Simulation summary

Mg2Zn4Se4TeS [Cm] was studied in HSE06, where its energy of mixing from MgZn2Se2Te and MgZn2Se2S in the Imm2 structure equals 9.043 meV/atom.